Simulation summary

ordered Pb2CdS1.5Se1.5 [C2/m, monoclinic], uniaxial strain ∥ [010]: +2.25%, transverse dimensions constant; GGA-PBEsol; energy relative to the unstrained cell: 3.876 meV/atom; uniaxial stress, positive in tension: 2.153 GPa